Computed values

At the HSE06 hybrid DFT level, NiPdGe (No. 129) shows a mean density of states in a window of roughly ±0.2 eV centred on E_F of 0.132 states/eV per atom.

At the AM05 level, HfTi2Cu3 (P-3m1) (on the lattice of HfTi2Zn3) shows a mean density of states in a window of roughly ±0.2 eV centred on E_F of 1.010 states/eV per atom, a spin polarisation near the Fermi level of 10.75 % and a largest on-site spin moment of 0.754 μ_B.

According to r2SCAN meta-GGA, MoTiGe2Si2 (No. 38) (uniaxial [001] strain of +1%) has a mean density of states in a window of roughly ±0.2 eV centred on E_F of 0.397 states/eV per atom, a strain energy of 1.356 meV atom⁻¹ and a uniaxial stress (tension positive) of 3.059 GPa.

According to r²SCAN+rVV10, Y3O (No. 182) (keeping the Sc3O lattice) has a mean density of states in a window of roughly ±0.2 eV centred on E_F of 0.988 states/eV per atom.

According to HSE06 hybrid DFT, CuIr2Y2 (No. 71) (keeping the Y2Ir2Ag lattice) has a mean density of states in a window of roughly ±0.2 eV centred on E_F of 0.402 states/eV per atom.

At the r2SCAN meta-GGA level, CuRuP (No. 216) (keeping the RuPdP lattice) shows a mean density of states in a window of roughly ±0.2 eV centred on E_F of 0.513 states/eV per atom and a mean Fermi speed of 6.086 10⁵ m/s.

According to r2SCAN meta-GGA, ScBaGeF (No. 129) (keeping the BaAlGeF lattice) has a mean density of states in a window of roughly ±0.2 eV centred on E_F of 0.322 states/eV per atom.

According to r²SCAN+SOC, InCuSc2 (No. 123) (keeping the Sc2AuIn lattice) has a mean density of states in a window of roughly ±0.2 eV centred on E_F of 0.720 states/eV per atom and a mean Fermi speed of 3.690 10⁵ m/s.

According to HISS, Sn2GePb5 (Pm) has a mean density of states in a window of roughly ±0.2 eV centred on E_F of 0.121 states/eV per atom.

At the DFT-LDA level, AlGa3As3N (No. 25) shows a mean density of states in a window of roughly ±0.2 eV centred on E_F of 0.039 states/eV per atom.

At the HSE06 hybrid DFT level, InRhSc4 (No. 123) (keeping the Hf4RhIn lattice) shows a mean density of states in a window of roughly ±0.2 eV centred on E_F of 0.376 states/eV per atom, a spin polarisation near the Fermi level of 11.45 % and a largest on-site spin moment of 0.579 μ_B.

At the HSE06 hybrid DFT level, Nb3W2Mo4 (P-3m1) (remark: doubtful) shows a mean density of states in a window of roughly ±0.2 eV centred on E_F of 0.419 states/eV per atom.

At the HSE12+SOC level, SnBa4P (No. 123) (keeping the Sr4SnP lattice) shows a mean density of states in a window of roughly ±0.2 eV centred on E_F of 0.499 states/eV per atom.

At the PBEsol+SOC level, Ir2CuZn (C2/m) shows a mean density of states in a window of roughly ±0.2 eV centred on E_F of 0.719 states/eV per atom.

At the PBEsol+SOC level, Ti3WPt2 (P4/mmm) shows a mean density of states in a window of roughly ±0.2 eV centred on E_F of 0.926 states/eV per atom.

At the mBEEF level, Ir4YSr (No. 216) (keeping the CaYIr4 lattice) shows a mean density of states in a window of roughly ±0.2 eV centred on E_F of 0.898 states/eV per atom.